According to DFT-HSE06, the titanium-zirconium pair (Ti_Al–Zr_Al) in Al1 N1 (charge 0, spin 1, about Cs symmetry, nucleus: Al with 4 N at 1.86 to 1.89 Å, 5.46 Å from the atom with the most spin, mean of 2 alike) (remark: the ground state is unsure; the isotropic part lacks core polarization) has a principal ²⁷Al hyperfine value (smallest in size) of 5.16 MHz, a principal ²⁷Al hyperfine value (middle in size) of 5.38 MHz and a principal ²⁷Al hyperfine value (largest in size) of 6.66 MHz.